First-principles data

formula, symmetry, functional, energy separation ΔE to the next valence band [eV]
Ca6Sb3P, P21/c, r²SCAN+rVV10, 0.04
BiZn2ScO6, "R3, #146", r2SCAN meta-GGA, 0.00
weberite-type Na2Te2O7, -, r2SCAN meta-GGA, 0.05
KTl2GaF6, "Fm-3m, #225", r2SCAN meta-GGA, 0.00
Cs2CeUSe6, "Fm-3m, #225", r²SCAN+rVV10, 0.00
Ga2AlAsSe3, "Cm, #8", r²SCAN+rVV10, 0.86
BaAu2GeTe2S2, "C2, #5", r²SCAN+rVV10, 0.70
RbLiSi2O5, "P2_1, #4", r2SCAN meta-GGA, 0.00